DFT results

Sc2(CN2)3 in R-3c by DFT (r2SCAN) => density 2.35 g/cm³, energy above competing phases -67 meV/atom, cohesive energy 6.28 eV/atom
PdCuZn2 in Fm-3m by DFT-PBEsol => density 9.52 g/cm³, states at Fermi level 0.31 per eV per atom